compound & space group & case & theory & result & observed \\
\hline
KMn$_{2}$SbTe & I4mm & - & r²SCAN+rVV10 & cell volume per atom 28.5 Å3/atom & - \\
cesium barium bromide (CsBa$_{2}$Br$_{5}$) & I4/mcm & - & r²SCAN+rVV10 & mass density 4.58 g/cm3; signed distance to the hull of all other phases (positive above) 24 meV atom⁻¹; E$_{coh}$ 3.99 eV per atom & CsBa2Br5 (P21/c): density = 4.48 g/cm³ (single crystal, Eu-doped) \\
hexagonal ε-niobium mononitride & - & - & r2SCAN & formation energy from the elements -1.09 eV per atom & NbN (hexagonal): formation enthalpy = -56.8 kcal/mol \\
Ba$_{2}$InBSe$_{5}$ & Pmc2$_{1}$ & - & PBE & theoretical bandgap energy 1.62 eV & - \\
molybdenum technetium iron boride (MoTcFeB$_{2}$) & Cmmm & double counting: fixed, kelvin: 600 & PBEsol+DMFT at 600 K with a fixed double counting, paramagnetic & DMFT gap in the paramagnetic phase 0.0 eV; m*/m$_{DFT}$ from DMFT 3.0; γ$_{DMFT}$ per f.u. 43.3 mJ/(mol K²); largest long-lived local moment along one axis in paramagnetic DMFT 1.4 μB; largest instantaneous local magnetic moment along one axis from DMFT 2.17 μB & - \\
mercury platinum oxide (Hg$_{2}$Pt$_{3}$O$_{8}$) & C2/m & - & r2SCAN & B$_{0}$ 129 GPa & - \\
calcium cobalt nitride (CaCoN) & P4$_{2}$/mmc & - & r2SCAN & mass density 4.20 g/cm3; signed distance to the hull of all other phases (positive above) -21 meV atom⁻¹; E$_{coh}$ 4.58 eV per atom & - \\
Rb2US4 & I4/mmm & - & HSE06 & theoretical bandgap energy 1.38 eV & - \\
cesium iron gold oxide (Cs$_{2}$Fe$_{2}$AuO$_{3}$) & R32 & - & r2SCAN & formation energy from the elements -1.32 eV per atom & - \\
mercury gold bromide (HgAuBr$_{3}$) & Cc & - & r²SCAN+rVV10 & mass density 7.10 g/cm3; signed distance to the hull of all other phases (positive above) 72 meV atom⁻¹; E$_{coh}$ 2.10 eV per atom & - \\
SbAs$_{3}$Se$_{4}$F$_{6}$ & P2$_{1}$/m & - & r²SCAN+D4 & net magnetization 0.00 μB/atom & - \\
TlHgF2 & I4/mmm & - & r2SCAN & net magnetization 0.00 μB/atom & - \\